Computed values

DFT (r2SCAN) gives PbLuBi3Si3O13 in P63 a magnetic moment of 0.00 μ_B/atom. Boltzmann equation in PET-MAD, on a structure that the potential relaxed and DFT didn't gives InGa2N3 in Imm2 (temperature: 300) a direction-averaged lattice thermal conductivity at room temperature from the phonon BTE with a machine-learning interatomic potential of 77.61 W/m·K, a maximum directional lattice thermal conductivity κ_lat at room temperature (BTE with MLIP force constants) of 96.66 W/m·K, a smallest principal value of the MLIP-based BTE lattice thermal conductivity tensor at room temperature of 64.88 W/m·K, a ratio of κL along the most conductive direction to that along the least conductive at room temperature (Boltzmann transport, ML interatomic potential) of 1.49, a directionally averaged lattice thermal conductivity κL of the isotopically pure crystal at room temperature from the phonon BTE with an ML potential of 84.79 W/m·K and a mode-averaged relative phonon linewidth ⟨Γ/ω⟩ (MLFF + BTE, 300 K) of 0.20 %. DFT (r2SCAN) gives the (10-11) surface plane of Y4Tc6RuRh in P-3m1 a work function of 3.21 eV. DD-r²SCANH with spin-orbit coupling gives Tl2GeS4 in P21/c a calculated band-gap energy of 2.74 eV. r²SCAN+D4 predicts that Ti3Se4 in P63/m has a daylight transmittance at a film thickness of 10 nm of 45 %, a hyperbolic bandwidth of 0.00 eV, a CIELAB chroma C*ab of 16, a CIE 1976 lightness (L*) of 67, a color coordinate a* of -4 and a color coordinate b* of 15. r²SCAN+U predicts that MgMoO4 in Pna21 has a shear modulus of 23 GPa and a modulus of elasticity in tension of 60 GPa. r²SCAN+rVV10 predicts that Al2SiAs2Se2 in P-42m has a volume of 22.9 Å3/atom. r²SCAN, with independent particles gives CaGe3Si4 in P-3m1 (gap: own, wavelength: 365, period: 100, width: 30, height: 150) a film refractive index at 365 nm of 4.33 and an extinction coefficient κ of the film at a wavelength of 365 nm of 2.61. DFT (r2SCAN) predicts that the (103) surface plane of G-type neodymium pyrosilicate in P21/c has a surface energy of 1.10 J m-2. r²SCAN's bands fitted to HSE06's (with spin-orbit coupling) gives HgAsP in C2221 (temperature: 600, bands: hse06, carriers: holes, doping: 19) an input bandgap (HSE06+SOC) of 0.93 eV. r²SCAN+rVV10 gives HfZrCl8 in C2 a volume of 25.4 Å3/atom. DFT (r2SCAN) gives Fe2CoNi in P4/mmm a magnetic moment of 2.17 μ_B/atom. DFT (r2SCAN) gives Ti2Nb2W2Zn in I4/mmm a theoretical density of 10.36 g cm⁻³, an energy above the convex hull of competing phases of 16 meV/atom, an atomization energy per atom of 5.76 eV per atom and a total DOS at the Fermi energy of 0.90 per eV per atom. DFT (r2SCAN) predicts that the (100) surface of Sr2LaTa3O11 in Pn-3 has a surface energy of 1.11 J m-2. Boltzmann equation in r²SCAN predicts that Tl2In2Ga2Te9 in P-4 (temperature: 300) has a mean phonon Γ/ω at room temperature (r2SCAN BTE) of 8.91 %. r²SCAN+rVV10, for the best-conducting or the mean polarisation predicts that BiTe (bismuth monotelluride) in Fm-3m has a lowest plasmon energy for the electric field along the most conductive direction or averaged over directions of 5.50 eV. DFT (r2SCAN) predicts that Zr5Al2SiN in C2/m (spin-orbit: if heavy) has a phonon-limited resistivity at room temperature along the most conductive direction (r2SCAN, with any spin-orbit correction) of 95.75 micro-ohm cm, a maximum-to-minimum directional resistivity ratio from r2SCAN with any spin-orbit coupling correction of 2.28, a Ziman resistivity ρe-ph at T = 77 K (r²SCAN plus SOC correction, if any) of 25.86 micro-ohm cm, a temperature coefficient of the phonon-limited resistivity at room temperature (r2SCAN, with any spin-orbit correction) of 0.362 % per K, a Drude relaxation time at room temperature (r2SCAN, with any spin-orbit correction) of 6.1 fs and a plasma frequency (r2SCAN, with any SOC correction) of 2.32 eV. Measurements on BN (F-43m) find a band gap of 6.4 eV (zincblende, 300 K). HISS predicts that BN in F-43m has a calculated HISS band gap of 6.65 eV and a calculated excess of the smallest direct bandgap over the fundamental bandgap at the HISS level of 4.93 eV. Boltzmann equation in r²SCAN+U gives NiTi2O5 in Cmcm (remark: without scattering by spins) a ratio of κph along the most conductive direction to that along the least conductive (300 K, Boltzmann equation, r²SCAN+U) of 1.09, a r2SCAN+U BTE phonon thermal conductivity κph in the direction of poorest heat conduction at room temperature of 8.64 W/m·K and a r2SCAN+U direction-averaged lattice thermal conductivity κL at room temperature of 8.91 W/m·K. DFT (r2SCAN) predicts that Ba3AlN3 in P21/c has a calculated band-gap energy of 1.55 eV. r²SCAN+rVV10 predicts that La6YS8 in Fm-3m has a volume of 26.4 Å3/atom. DFT (r2SCAN) gives Fe4Co4GaAl4Si3 in P-43m (spin-orbit: if heavy) a phonon-limited resistivity at room temperature along the most conductive direction (r2SCAN, with any spin-orbit correction) of 2.66 micro-ohm cm, a maximum-to-minimum directional resistivity ratio from r2SCAN with any spin-orbit coupling correction of 1.00, a Ziman resistivity ρe-ph at T = 77 K (r²SCAN plus SOC correction, if any) of 0.16 micro-ohm cm, a temperature coefficient of the phonon-limited resistivity at room temperature (r2SCAN, with any spin-orbit correction) of 0.450 % per K, a Drude relaxation time at room temperature (r2SCAN, with any spin-orbit correction) of 130.9 fs and a plasma frequency (r2SCAN, with any SOC correction) of 3.75 eV. DFT (PBEsol) predicts that Mg5TaN4 in P2/c has a theoretical density of 4.67 g cm⁻³, an energy above the convex hull of competing phases of 49 meV/atom and a total DOS at the Fermi energy of 0.11 per eV per atom. DFT (r2SCAN) predicts that Cu3Zn5Al3 in R3m has a ΔHf of -0.07 eV per atom.